Computed values

| compound | space group | theory | remark | mixing energy relative to KCuCl$_2$ and RbCuCl$_2$ in the R$\bar{3}$m structure [meV atom⁻¹] |
|---|---|---|---|---|
| Cu$_3$K$_2$RbCl$_6$ | C2/m, monoclinic | HISS | doubtful: it includes the strain energy of another functional's geometry | 0.416 |